First-principles data

According to PBEsol, InBr in Cmcm (-4.5% biaxial strain in the (010) plane, other dimensions held) has a half-trace of the in-plane stress tensor (compression negative) of -3.330 GPa.
According to PBEsol, DyAgCu4 in F-43m ((111) biaxial strain, ε = +2%) has a half-trace of the in-plane stress tensor (compression negative) of 3.003 GPa.
According to r2SCAN, ordered In0.8Ga0.2As0.2Sb0.8 in Imm2 ((001) biaxial strain, ε = +1.6%) has a half-trace of the in-plane stress tensor (compression negative) of 1.003 GPa.
At the PBEsol level, AgPtAu6 in I4/mmm ((110) biaxial strain, ε = +1.5%) shows a half-trace of the in-plane stress tensor (compression negative) of 2.163 GPa.
At the PBEsol level, SrCu2O2 in I41/amd (+0.5% biaxial strain in the (110) plane) (remark: doubtful) shows a half-trace of the in-plane stress tensor (compression negative) of 0.815 GPa.
According to PBEsol, MgCdZn4O6 in P3 (biaxially strained by +3% in the (0001) plane, cell otherwise fixed) has a half-trace of the in-plane stress tensor (compression negative) of 7.927 GPa.
At the LDA level, Pd5PbAs in P4/mmm ((001) biaxial strain, ε = -0.8%) shows a half-trace of the in-plane stress tensor (compression negative) of -1.795 GPa.
At the r2SCAN level, Fe2Co in P-3m1 ((0001) biaxial strain, ε = +1.2%) shows a half-trace of the in-plane stress tensor (compression negative) of 4.810 GPa.
At the r2SCAN level, VPd7 in I4/mmm ((110) biaxial strain, ε = +3%) shows a half-trace of the in-plane stress tensor (compression negative) of 9.035 GPa.
At the PBEsol level, Fe7InN2 in Fm-3m (biaxially strained by +1.5% in the (001) plane, cell otherwise fixed) (remark: doubtful) shows a half-trace of the in-plane stress tensor (compression negative) of 4.720 GPa.
According to r2SCAN, CsCl-type CoFe ((110) biaxial strain, ε = +4.5%) has a half-trace of the in-plane stress tensor (compression negative) of 15.03 GPa.
At the r2SCAN level, U3ReO12 in Im-3m ((110) biaxial strain, ε = +2.25%) shows a half-trace of the in-plane stress tensor (compression negative) of 4.825 GPa.